Calculations on Ag9Cu (110) (P4/mmm) (8.1 Å film) with r²SCAN yield a density of states within about 0.2 eV of the Fermi level of 0.286 states/eV per atom. Calculations on the (001) surface of CoPt5Ni6 (Immm) (5.6 Å film) with r²SCAN yield a density of states within about 0.2 eV of the Fermi level of 1.195 states/eV per atom, a spin polarisation near the Fermi level of -69.74 % and a largest spin moment on one atom of 2.219 μB. With GGA-PBEsol, we obtain for Sr8Ag (001) (I4/mmm) (4.4 Å film) (remark: doubtful) a density of states within about 0.2 eV of the Fermi level of 0.946 states/eV per atom. With r²SCAN+D3(BJ), we obtain for Sr2Rh (Fm-3m) a density of states within about 0.2 eV of the Fermi level of 0.960 states/eV per atom and a mean Fermi velocity of 3.279 10⁵ m/s. With SOGGA, we obtain for potassium hexafluoroplatinate(V) (KPtF6) (R-3m) a density of states within about 0.2 eV of the Fermi level of 1.316 states/eV per atom. With rev-vdW-DF2, we obtain for a thin (10-10)-oriented layer of Sc3Pt2Ga3 (about 12 Å thick (on the ordered crystal's own axes), with Ir for the outermost Pt) a density of states within about 0.2 eV of the Fermi level of 0.582 states/eV per atom. With rev-vdW-DF2, we obtain for Sc3Sn (111) (Pm-3m) (7.7 Å film) a density of states within about 0.2 eV of the Fermi level of 1.741 states/eV per atom. Calculations on NiAgCu2 (11-20) (R-3m) (5.2 Å film) with r²SCAN yield a density of states within about 0.2 eV of the Fermi level of 0.527 states/eV per atom, a spin polarisation near the Fermi level of -28.74 % and a largest spin moment on one atom of 0.706 μB. With HSE, we obtain for PtCu3 (100) (I4/mmm) (3.7 Å film) a density of states within about 0.2 eV of the Fermi level of 0.333 states/eV per atom. Calculations on Co5Ni2 (001) (C2/m) (16.2 Å film) with vdW-DF2 yield a density of states within about 0.2 eV of the Fermi level of 1.096 states/eV per atom, a spin polarisation near the Fermi level of -71.08 % and a largest spin moment on one atom of 1.895 μB. Calculations on hcp aluminum (10-11) (P63/mmc) (19.6 Å film) with r²SCAN yield a density of states within about 0.2 eV of the Fermi level of 0.376 states/eV per atom. Calculations on HfMoN2 (010) (Pnma) (6.0 Å film) with HSE yield a density of states within about 0.2 eV of the Fermi level of 0.258 states/eV per atom. With HSE, we obtain for AuGa (110) (Pnma) (4.7 Å film) a density of states within about 0.2 eV of the Fermi level of 0.349 states/eV per atom. Calculations on the (001) surface of HfCoSi (Pnma) (3.5 Å film) with DFT-LDA yield a density of states within about 0.2 eV of the Fermi level of 0.896 states/eV per atom. Calculations on Y3GaSe2 (010) (Immm) (14.4 Å film) with r²SCAN+rVV10 yield a density of states within about 0.2 eV of the Fermi level of 0.246 states/eV per atom. With GGA-PBEsol, we obtain for the (100) surface of Co2Pt5Ni3 (C2/m) (8.1 Å film) a density of states within about 0.2 eV of the Fermi level of 1.441 states/eV per atom, a spin polarisation near the Fermi level of -60.92 % and a largest spin moment on one atom of 2.047 μB.